DFT (r2SCAN) predicts that Ca2YMgSe4 (P2/m, no. 10) has a spectral width of the hyperbolic regime of 0.00 eV and an average interband dielectric loss factor ε″ over the 800–2500 nm band of 1.2.
DFT (r2SCAN) predicts that Na3AgIn2 (Fd-3m, no. 227) has an EFG Vzz (Na) of 1.04 ×10²¹ V/m², an asymmetry parameter η of the Na EFG tensor of 0.58, a magnitude of CQ(Na) of 2.60 MHz, a highest ν_NQR(Na) of 1.37 MHz, an EFG Vzz (Ag) of -7.53 ×10²¹ V/m² and an asymmetry parameter η of the Ag EFG tensor of 0.00.
DFT (r2SCAN) gives RhPd3Si4 (Pm, no. 6) an elastic constant C11 of 289 GPa, an elastic constant C12 of 141 GPa, an elastic constant C13 of 109 GPa, an elastic constant C22 of 200 GPa, an elastic constant C23 of 159 GPa and an elastic constant C33 of 288 GPa.
DFT (r2SCAN) predicts that ordered Ba0.75Sr0.25MoO4 (P1, no. 1) has an effective electron mass at 19° to the [11−1] direction of 2.4 m_e, an effective electron mass at 18° to the [1−11] direction of 2.5 m_e and an effective electron mass at 24° to the [1−1−1] direction of 36 m_e.
r2SCAN+rVV10 gives La4BiSb2As (P2/m, no. 10) a mean atomic volume of 34 Å^3/atom.
DFT (r2SCAN) predicts that TaFeIrGa (F-43m, no. 216) has a first-neighbor distance r(Fe–Ga) of 2.65 Å, a first-neighbor distance r(Ta–Fe) of 2.65 Å and a first-neighbor distance r(Ta–Ir) of 2.65 Å.
DFT (r2SCAN) predicts that Y3CuIn5 (P-62m, no. 189) has an imaginary part of the interband dielectric function at 3 eV of 18 and an imaginary part of the interband dielectric function at 5 eV of 6.6.
DFT (r2SCAN) gives Rb2ZnPu3O12 (R-3m, no. 166) a mh* (ab plane) of 11 m_e.
DFT (r2SCAN) gives VCoIrAl (F-43m, no. 216) a density of states at the Fermi level with spin-orbit coupling of 0.26 per eV per atom and an E_coh with spin-orbit coupling of 5.48 eV per atom.
r2SCAN+rVV10 predicts that InPa2Se6 (C2/m, no. 12) has a magnitude of ms(Pa) with SOC of 0.39 μ_B.
r2SCAN+rVV10 predicts that YInSn2Br8 (P2/m, no. 10) has a hole effective mass along [010] of 0.42 m_e, a hole effective mass along a direction 6° from [101] of 1.1 m_e and a hole effective mass along a direction 9° from [10−1] of 3.1 m_e.
r2SCAN+rVV10 predicts that AcHIBr (R3m) has a ∂Eg/∂p of -60.9 meV/GPa, a calculated dE_g/d ln V of 1.18 eV, a calculated logarithmic volume derivative of the minimum direct bandgap of 1.49 eV and a K of 19.3 GPa.